First-principles data

- an O vacancy near the interface of amorphous HfO2 on amorphous InGa3Zn2O8, 6.3 Å into the amorphous InGa3Zn2O8 from interface 1, total charge +2, reaction: H in the O vacancy + H on a nearby anion → the vacancy + H2: HISS (remark: one path at one site in one model; the H2 is bound to the site; a doubtful saddle; an unconfirmed saddle; not checked against measurements) E_a (forward) 1.33 eV
- an O vacancy near the interface of Al2O3 on cation-terminated In0.5Ga0.5As(001), 5.8 Å into the amorphous Al2O3 from interface 1, the upper cation-terminated (001) face of In0.5Ga0.5As against Al2O3, total charge +2, reaction: H in the O vacancy + H on a nearby anion → the vacancy + H2: HISS (remark: one path at one site in one model; not checked against measurements) E_a (forward) 0.45 eV, reverse reaction barrier 0.06 eV, ΔE_rxn 0.40 eV
- O vacancy in the vicinity of the a-InGaZnO4/a-SiO2 interface, 5.9 Å into the amorphous SiO2 from interface 2, total charge 0, reaction: Si-Si + a free H atom → Si• + H-Si, or a bridge of H: LC-ωPBE (remark: one path at one site in one model; not checked against measurements) E_a (forward) 0.09 eV
- an N dangling bond (backed by three Ga) near the interface of Si3N4 on the polar faces of GaN, 0.9 Å into the GaN from interface 2, the N face, (000-1), of GaN against Si3N4, total charge 0, reaction: N-H → bare N + H on a nearby anion: HSE06 (remark: one path at one site in one model; not checked against measurements) E_a (forward) 0.49 eV, reverse reaction barrier 0.34 eV, ΔE_rxn 0.14 eV
- a Si dangling bond (backed by three O) near the interface of SiO2 on Si(001) (model 3), 3.6 Å into the amorphous SiO2 from interface 2, total charge 0, reaction: Si• + HCl → Si-Cl + H: r²SCAN+rVV10 (remark: one path at one site in one model; the released atom ends up bonded, not free; not checked against measurements) E_a (forward) 0.39 eV
- an O vacancy near the interface of amorphous HfO2 on amorphous InGaZnO4, 0.5 Å into the amorphous InGaZnO4 from interface 2, total charge 0, reaction: the O vacancy + H2 → 2 H on its cations: HSE06 (remark: one path at one site in one model; the H2 is bound to the site; the reactants have a lower arrangement; not checked against measurements) E_a (forward) 0.07 eV, ΔE_rxn -0.64 eV
- regular Si-N bond near the interface of Si2N2O on Si(001), 2.2 Å into the amorphous Si2N2O from interface 1, total charge 0, reaction: Si-N + HF → Si-F + H-N: r2SCAN (remark: one path at one site in one model; the bonds that change differ from those named; may include a change elsewhere in the stack; more than one step, with one saddle converged; not checked against measurements) E_a (forward) 0.52 eV, reverse reaction barrier 2.36 eV
- an O vacancy near the interface of HfO2/SiO2 on Si0.75Ge0.25(001) strained to Si, 0.3 Å into the Si0.75Ge0.25 from interface 1, the upper (001) face of Si0.75Ge0.25 against SiO2, total charge +1, reaction: Si-H-Si → Si-Si + H on a nearby anion: HSE06 (remark: one path at one site in one model; not checked against measurements) E_a (forward) 2.20 eV
- regular Zn-O bond near the a-HfO2/a-InGaZn4O7 interface, 0.2 Å into the amorphous HfO2 from interface 1, total charge 0, reaction: Zn-O + H2 → Zn-H + H-O: HISS (remark: one path at one site in one model; an end point may not be fully relaxed; the reactants have a lower arrangement; not checked against measurements) E_a (forward) 0.26 eV, ΔE_rxn -0.79 eV
- N vacancy in the vicinity of the a-Si3N4/a-Al2O3 interface, 0.3 Å into the amorphous Si3N4 from interface 1, total charge +2, reaction: H in the N vacancy → the vacancy + H on a nearby anion: r2SCAN (remark: one path at one site in one model; not checked against measurements) E_a (forward) 1.21 eV, reverse reaction barrier 2.74 eV, ΔE_rxn -1.53 eV
- regular In-O bond near the a-Al2O3/a-InGaZnO4 interface, 3.3 Å into the amorphous InGaZnO4 from interface 2, total charge 0, reaction: In-O + H2 → In-H + H-O: HSE06 (remark: one path at one site in one model; may include a change elsewhere in the stack; not checked against measurements) E_a (forward) 0.95 eV
- Si dangling bond with two C back-bonds and one N back-bond near the nitridated SiO₂/4H-SiC(112̄0) interface, 0.6 Å into the 4H-SiC from interface 2, total charge 0, reaction: Si-H + HF → Si-F + H2: HISS (remark: one path at one site in one model; not checked against measurements) E_a (forward) 1.52 eV, reverse reaction barrier 2.17 eV, ΔE_rxn -0.64 eV
- O vacancy in the vicinity of the a-SiO2/a-HfO2 interface, 1.2 Å into the amorphous HfO2 from interface 1, total charge +1, reaction: H in the O vacancy → the vacancy + H on a nearby anion: r2SCAN (remark: one path at one site in one model; not checked against measurements) E_a (forward) 3.05 eV
- non-defective Al–O bond near the a-Al2O3/In2O3(001) (bixbyite) interface, 0.4 Å into the amorphous Al2O3 from interface 1, total charge 0, reaction: Al-O + H2 → Al-H + H-O: HSE06 (remark: one path at one site in one model; the bonds that change differ from those named; not checked against measurements) E_a (forward) 1.20 eV, reverse reaction barrier 0.15 eV, ΔE_rxn 1.04 eV
- N(Si)2 dangling-bond defect near the Si(001)/Si3N4 interface, 1.6 Å into the amorphous Si3N4 from interface 1, total charge 0, reaction: N-H → bare N + H on a nearby anion: HSE06 (remark: one path at one site in one model; not checked against measurements) E_a (forward) 1.45 eV, reverse reaction barrier 0.32 eV, ΔE_rxn 1.13 eV
- Ga DB backed by three N atoms near the interface of SiO2 with the polar faces of Al0.25Ga0.75N, 0.6 Å into the Al0.25Ga0.75N from interface 1, the metal face, (0001), of Al0.25Ga0.75N against SiO2, total charge 0, reaction: Ga• + H2 → Ga-H + H: r2SCAN (remark: one path at one site in one model; the H2 is bound to the site; the released atom ends up bonded, not free; not checked against measurements) E_a (forward) 1.24 eV, reverse reaction barrier 1.06 eV, ΔE_rxn 0.18 eV
- threefold-coordinated Ge atom with one dangling bond and three Ge neighbours, near the interface between GeO2 and Ge(001), 0.9 Å into the Ge from interface 1, total charge 0, reaction: Ge-H + H′2 → Ge-H′ + HH′: HSE06 (remark: one path at one site in one model; not checked against measurements) E_a (forward) 2.91 eV, reverse reaction barrier 2.96 eV, ΔE_rxn -0.06 eV
- threefold-coordinated Si atom with one dangling bond and three Si neighbours, near the interface between Al2O3 and Si(001), 0.9 Å into the Si from interface 1, the upper (001) face of Si against Al2O3, total charge 0, reaction: Si-H + HF → Si-F + H2: RPBE (remark: one path at one site in one model; the bonds that change differ from those named; not checked against measurements) E_a (forward) 1.63 eV, reverse reaction barrier 1.59 eV, ΔE_rxn 0.04 eV
- Si DB backed by three O atoms near the Si0.75Ge0.25(001)/SiO2 interface, Si0.75Ge0.25 strained to Si, 3.6 Å into the amorphous SiO2 from interface 2, total charge 0, reaction: Si-H + HCl → Si-Cl + H2: r2SCAN (remark: one path at one site in one model; not checked against measurements) E_a (forward) 1.57 eV, reverse reaction barrier 2.07 eV, ΔE_rxn -0.50 eV
- O vacancy in the vicinity of the a-SiO2/a-ZrO2 interface, 0.3 Å into the amorphous ZrO2 from interface 1, total charge 0, reaction: the O vacancy + H2 → 2 H on its cations: HISS (remark: one path at one site in one model; the H2 is bound to the site; the reactants have a lower arrangement; not checked against measurements) E_a (forward) 0.19 eV, ΔE_rxn -1.30 eV
- an O vacancy near the interface of amorphous HfO2 on amorphous Al2O3, 0.1 Å into the amorphous Al2O3 from interface 1, total charge 0, reaction: the O vacancy + H2 → 2 H on its cations: HISS (remark: one path at one site in one model; more than one step, with one saddle converged; a lower spin state wasn't relaxed; not checked against measurements) E_a (forward) 1.04 eV, reverse reaction barrier 2.43 eV
- an O vacancy near the interface of SiO2 on relaxed Si0.25Ge0.75(001), 0.1 Å into the Si0.25Ge0.75 from interface 1, total charge 0, reaction: Si-Si + H2O → Si-OH + H-Si: r2SCAN (remark: one path at one site in one model; not checked against measurements) E_a (forward) 2.07 eV, reverse reaction barrier 1.81 eV, ΔE_rxn 0.26 eV
- a Ge dangling bond (backed by two Ge and one O) near the interface of SiO2 on Ge(001), 0.6 Å into the Ge from interface 1, total charge 0, reaction: Ge-H → bare Ge + H in a nearby bond: RPBE (remark: one path at one site in one model; not checked against measurements) E_a (forward) 1.58 eV, reverse reaction barrier 0.61 eV, ΔE_rxn 0.97 eV
- dangling bond on an In atom bonded to two P and one O, close to the interface of In-terminated InP(001) with Al2O3, 0.5 Å into the InP from interface 1, the upper cation-terminated (001) face of InP against Al2O3, total charge +1, reaction: In-H + H in a bond of the channel → bare In + H2: HISS (remark: one path at one site in one model; the bonds that change differ from those named; an end point may not be fully relaxed; not checked against measurements) E_a (forward) 1.61 eV, reverse reaction barrier 1.31 eV, ΔE_rxn 0.30 eV